Computed values

1. monoclinic CNb₆P₂(110) surface (space group #12), t_film = 9.5 Å: DFT-r2SCAN mean distance to the closest neighbouring atom 2.302 angstrom, distance between the top and bottom atomic planes of the slab 8.463 angstrom, minimum interatomic distance 2.052 angstrom
2. MgSn2ZnO4 (space group Pm), neutral Zn vacancy, 32-atom cell: HSE06+D3(BJ) calculated maximum bandgap in the neighbourhood of the Fermi energy 1.282 eV, calculated occupied-unoccupied gap 0.628 eV